Simulation summary

monoclinic Ge$_5$Si$_7$ in Cm, #8
functional: PET-OMat-S (machine-learned potential)
bulk elastic modulus: 73 GPa

orthorhombic Hf$_4$Ti$_4$CN$_7$ in Amm2, #38, pressure: 5 GPa
functional: PET-MAD-S 1.6 (machine-learned potential)
cell volume per atom: 10.6 A^3/atom

rhombohedral Al$_4$NPAs$_2$ in R3m, #160, pressure: 9 GPa
functional: DFT-r2SCAN
lattice constant a: 3.647 Å
length of lattice vector c: 36.25 Å
density ρ: 3.611 g/cm3
mean NN distance: 2.168 Å
distance from arsenic to the closest atom in its first coordination shell: 2.312 Å
maximum first-shell bond length around arsenic: 2.366 Å

BaSrZr2O6 in Amm2, +0.5% biaxial strain in the (001) plane
functional: DFT-PBEsol
cell volume per atom: 14.5 A^3/atom